Simulation summary

Compound	Space group	Theory	Remark	Result
Cd4HgS3Te2	R3m	PET-OMat-S (machine-learned potential)	-	formation energy from the elements -0.4 eV per atom
Sn2NaRbCl6	R3	DFT (PBEsol)	without LO-TO splitting	ω_max(Γ) 244 cm⁻¹